otherwise unpassivated In0.5Ga0.5As(110) surface, reaction H* + H* → H2(g) (recombinative desorption) at two bonded surface atoms (Ga-H and As-H), 1.46 nm² supercell by transition-state theory on r²SCAN+rVV10 (remark: this method missed its lab check on barriers; a higher saddle may lie on the way; one random arrangement of the alloy) → log10 of the rate constant of crossing the barrier in s⁻¹ (400 °C) 3.8, log10 of the rate constant of crossing the barrier in s⁻¹ (550 °C) 5.5, log10 of the rate constant of crossing the barrier in s⁻¹ (700 °C) 6.7
non-crystalline In-Ga oxide of metal composition In:Ga = 1:2, Ga atom (bonded to 4 O at 1.83 to 1.86 Å), pristine structure from quench run 3 by HSE06 on r²SCAN geometries (remark: such values missed their lab check; a learned potential made the glass) → quadrupole coupling C_Q of ⁷¹Ga 5.2 MHz
gas-phase abstraction Hf(N(CH3)2)3Cp + H → Hf(CH3NCH2)(N(CH3)2)2Cp + H2 by ωB97M-V//ωB97X-D3(BJ) (remark: this method missed its lab check on transition metals' reaction enthalpies) → reaction enthalpy at 298 K -64.9 kJ/mol, Gibbs energy of reaction at 100 °C and 1 bar -69.0 kJ/mol, Gibbs energy of reaction at 200 °C and 1 bar -70.9 kJ/mol, Gibbs energy of reaction at 300 °C and 1 bar -72.9 kJ/mol, Gibbs energy of reaction at 400 °C and 1 bar -75.1 kJ/mol
non-crystalline Ga-Zn oxide of metal composition Ga:Zn = 5:1, Zn atom (bonded to 5 O; to 4 O without the defect; 3.19 Å from the defect) at interstitial H (charge -1; as a hydroxyl; nearest metals Ga at 2.3 Å, Zn at 2.4 Å, Ga at 2.6 Å, Ga at 3.1 Å and Zn at 3.2 Å) by LAK on r²SCAN geometries (remark: such values missed their lab check; a learned potential made the glass; metals trap two of the electrons) → quadrupole coupling C_Q of ⁶⁷Zn 13.7 MHz